First-principles data

Within rev-vdW-DF2//r2SCAN+rVV10, the reaction H* + H* → H2(g) (recombinative desorption) at neighbouring atoms of two dimers in one row (Si-H and Si-H) on otherwise clean Si(001)-2×1 (2.36 nm² cell) (remark: r2SCAN+rVV10 missed its lab check on barriers; a bare dimer is flat rather than buckled in some state; the reference surface relaxed to a lower form) is found to have an activation energy Ea of 2.01 eV and an activation energy of the reverse reaction starting from the adsorbed products of 0.06 eV. An ordered monolayer of the phosphonic acid C2H7O3P (R-PO(OH)2 → RPO3H* + ½ H2, R = ethyl) on bare TiN(100) surface (areal density 3.74 nm⁻², 1-molecule supercell) was studied in r2SCAN+rVV10 on rev-vdW-DF2 geometries (remark: not checked against measurements), where its reaction energy per molecule relative to the uncoated surface and gas-phase molecules (negative = favorable) equals -3.50 eV and its substrate work function before coating equals 2.80 eV. Within r2SCAN+rVV10, Bi adatom on a free-standing 1T-PtSe2 monolayer with a nearest-neighbour Se divacancy across the layer, one vacancy in the top and one in the bottom face (remark: this method missed its lab check; may not be converged) is found to have an E_sheet + E_free atom − E_sheet+atom at the most stable site of 3.91 eV, a saddle-point energy for passing through, measured from the free-atom limit of -2.08 eV, a lowest-energy-site energy with respect to bulk bismuth of -1.36 eV, an energy relative to bulk Bi at the transition state for passing through of 0.46 eV, a most favourable site energy, adatom on the perfect sheet taken as zero of -3.13 eV and a transition-state energy for passing through the sheet, relative to an adatom on the pristine sheet of -1.31 eV. Within ωB97M-V//ωB97X-D3(BJ), the gas-phase silylation reaction Ga(CH3)3 + SiH4 → Ga(SiH3)(CH3)2 + CH4 is found to have a quantum tunnelling correction factor at 100 °C from the Eckart model for the highest transition state of 5, a quantum tunnelling correction factor at 200 °C from the Eckart model for the highest transition state of 2.4, a quantum tunnelling correction factor at 300 °C from the Eckart model for the highest transition state of 1.8 and a quantum tunnelling correction factor at 400 °C from the Eckart model for the highest transition state of 1.5. An In atom (neighbours O at 2.07, 2.10, 2.12, 2.21, 2.30 and 2.33 Å; nearest metal Zn at 2.97 Å) in amorphous InGaZnO_x (In/Ga/Zn molar ratio 1/1/4) (defect-free quenched configuration #4) was studied in r²SCAN (remark: not checked against measurements; a learned potential made the glass), where its initial-state In 1s binding energy relative to the average for indium in the defect-free film equals -0.09 eV. An In atom (bonded to 6 O at 2.03 to 2.36 Å) in amorphous In-Ga oxide (In:Ga = 1:1) (defect-free, quenched sample 2) was studied in LAK on r2SCAN geometries (remark: such values missed their lab check, which had only other elements; a learned potential made the glass; the sign means little, as η is near 1), where its ¹¹⁵In quadrupolar coupling constant C_Q equals -253 MHz. Within r2SCAN+rVV10, w-GaN:In with In at 8.33% of cation sites ((0001) layer biaxially strained by +1%, one quasi-random Ga44In4N48 structure, one polar domain) (remark: not checked against measurements) is found to have a piezoelectric tensor element e33 of 0.96 C m⁻², a piezoelectric tensor element e31 of -0.37 C m⁻², a piezoelectric tensor element e15 of -0.27 C m⁻² and an effective piezoelectric stress coefficient e31,f of a clamped film of -0.62 C m⁻². Within PBE0-D3(BJ)//ωB97X-D3(BJ), the gas-phase dissociative electron attachment e⁻ + AsCl2(OtBu) → AsCl(OtBu) + Cl⁻ (remark: not checked against measurements) is found to have a thermochemical threshold at 0 K of -0.21 eV. Within PBE0-D3(BJ), the gas-phase reaction Hf(NHtBu)4 → Hf(NH2)(NHtBu)3 + Me2C=CH2 (remark: not checked against measurements) is found to have a reaction enthalpy at 298 K of 72.7 kJ/mol and a ΔS_rxn at 298 K and 1 bar of 211 J/(mol K). Within r²SCAN, an O atom (bonded to 2 In and 2 Zn; 3.40 Å from the defect) at an O vacancy holding one H (charge -1; as H on metal; the missing O was bonded to 3 In and 1 Zn; nearest metals Zn at 1.9 Å, In at 2.2 Å, In at 2.6 Å, In at 3.1 Å and Zn at 3.7 Å) in amorphous InGaZnO_x (In/Ga/Zn molar ratio 1/1/2) (remark: such values missed their lab check; a learned potential made the glass; metals trap two of the electrons, and in HSE06 such forms are almost never as stable as charge +1; includes a lasting rearrangement of the glass; the sign means little, as η is near 1) is found to have a C_Q(¹⁷O) of -1.56 MHz and a η (EFG) of 0.96. Within PBE0-D3(BJ)//ωB97X-D3(BJ), dissociative electron attachment to gas-phase AlH(OH)2 yielding H⁻ and Al(OH)2 (remark: not checked against measurements) is found to have a thermochemical threshold at 0 K of 2.86 eV. Within scalar-relativistic r2SCAN, a free pair of neutral hydrogen and xenon atoms (for the lowest-energy unrestricted determinant found) is found to have a twice the total spin projection (2S_z) at 2 Å of 1, a twice the total spin projection (2S_z) at 2.2 Å of 1, a twice the total spin projection (2S_z) at 2.4 Å of 1, a twice the total spin projection (2S_z) at 2.6 Å of 1 and a twice the total spin projection (2S_z) at 2.8 Å of 1.